DFT results

Calculations on V_Pd on the Pd/Si-terminated (11-21) surface of Fe2P-type Pd2Si (outermost atoms shifted to the lowest-energy configuration found without enlarging the as-cut cell) with r2SCAN (remark: not checked against measurements; the crystal distorts easily, so it may depend on the cell; the path runs obliquely to this direction) yield a magnitude of the saddle's imaginary frequency (along [11-2]) of 2.5 THz.